Computed values

Within r2SCAN with semicore states, an O atom (bonded to 2 In and 1 Ga at 1.82 to 2.16 Å) in amorphous oxide with a metal composition of In:Ga:Zn = 10:1:1 (defect-free, melt-quenched sample 5) (remark: such values missed their lab check; a learned potential made the glass) is found to have a quadrupole coupling C_Q of ¹⁷O of 5.14 MHz.
Within r2SCAN meta-GGA, an O atom (bonded to 2 Ga and 1 Zn; to 2 Ga and 2 Zn without the defect; 3.88 Å from the defect) at an O vacancy (charge 0; the missing O was bonded to 4 Zn; nearest metals Zn at 1.5 Å, Zn at 1.6 Å, Zn at 1.9 Å, Zn at 2.2 Å and Zn at 3.1 Å) in a-GaZnO (Ga:Zn = 1:2) (remark: such values missed their lab check; a learned potential made the glass) is found to have a quadrupole coupling C_Q of ¹⁷O of -3.94 MHz and a field-gradient asymmetry η of 0.78.
Within HSE06 on r2SCAN geometries, an O atom (bonded to 2 In and 1 Ga; 3.39 Å from the defect) at interstitial H (charge -1; as a hydroxyl; nearest metals Ga at 2.4 Å, Ga at 2.5 Å, Ga at 2.6 Å, Ga at 2.6 Å and In at 2.8 Å) in a-InGaO (In:Ga = 1:2) (remark: such values missed their lab check; a learned potential made the glass; metals trap two of the electrons, and in HSE06 such forms are almost never as stable as charge +1; includes a lasting rearrangement of the glass) is found to have a quadrupole coupling C_Q of ¹⁷O of 3.50 MHz.
An O atom (bonded to 4 In; 2.67 Å from the defect) at an O vacancy holding one H (charge -1; as H on metal; the missing O was bonded to 4 In; nearest metals In at 1.8 Å, In at 2.1 Å, In at 2.5 Å, In at 2.5 Å and Ga at 3.4 Å) in amorphous oxide with a metal composition of In:Ga:Zn = 4:1:1 was studied in r2SCAN meta-GGA (remark: such values missed their lab check; a learned potential made the glass; it may ionize in a larger cell; metals trap two of the electrons, and in HSE06 such forms are almost never as stable as charge +1; the sign means little, as η is near 1), where its quadrupole coupling C_Q of ¹⁷O equals -1.69 MHz and its field-gradient asymmetry η equals 0.95.
An O atom (bonded to 2 In and 1 Ga; 3.37 Å from the defect) at an O vacancy holding two H (charge 0; as two H on metals; the missing O was bonded to 2 In and 2 Ga; nearest metals Ga at 2.0 Å, Ga at 2.0 Å, In at 2.6 Å, In at 2.6 Å and Ga at 3.5 Å) in amorphous In-Ga oxide (In:Ga = 2:1) was studied in r2SCAN meta-GGA (remark: such values missed their lab check; a learned potential made the glass), where its quadrupole coupling C_Q of ¹⁷O equals 4.98 MHz and its field-gradient asymmetry η equals 0.06.
An O atom (bonded to 2 Ga and 2 Zn at 1.81 to 2.25 Å) in amorphous Ga-Zn oxide (Ga:Zn = 5:1) (defect-free, quenched sample 8) was studied in r2SCAN with semicore states (remark: such values missed their lab check; a learned potential made the glass; the sign means little, as η is near 1), where its quadrupole coupling C_Q of ¹⁷O equals -2.80 MHz.
Within LAK on r2SCAN geometries, an O atom (bonded to 4 Zn; 3.02 Å from the defect) at an O vacancy with one H 3.7 Å away (charge -1; as H on metal; the missing O was bonded to 4 Zn; the metals nearest to the vacant site are Zn at 1.3 Å, Zn at 1.7 Å, Zn at 1.7 Å, Zn at 2.8 Å and In at 3.3 Å) in a-InZnO (In:Zn = 1:3) (remark: such values missed their lab check; a learned potential made the glass; it may ionize in a larger cell; metals trap two of the electrons, and in HSE06 such forms are almost never as stable as charge +1; includes a lasting rearrangement of the glass) is found to have a quadrupole coupling C_Q of ¹⁷O of 2.54 MHz.
An O atom (bonded to 1 In and 3 Zn; 3.46 Å from the defect) at an O vacancy (charge +2; the missing O was bonded to 4 Zn; nearest metals Zn at 1.7 Å, Zn at 2.4 Å, Zn at 2.7 Å, Zn at 2.9 Å and In at 3.1 Å) in a-InZnO (In:Zn = 1:5) was studied in LAK on r2SCAN geometries (remark: such values missed their lab check; a learned potential made the glass; includes a lasting rearrangement of the glass), where its quadrupole coupling C_Q of ¹⁷O equals -2.32 MHz.